According to DFT (LDA), Cd5ZnTe3SSe2 (Cm) (remark: doubtful: it includes the strain energy of another functional's geometry) has an alloy formation enthalpy from the Cm parent compounds Cd5ZnS4Se2 and Cd5ZnTe4Se2 of 8.812 meV atom⁻¹.
According to r2SCAN+SOC, monoclinic Cd5ZnTe2S2Se2 (Cm) (remark: doubtful: it includes the strain energy of another functional's geometry) has an alloy formation enthalpy from the Cm parent compounds Cd5ZnS4Se2 and Cd5ZnTe4Se2 of 24.52 meV atom⁻¹.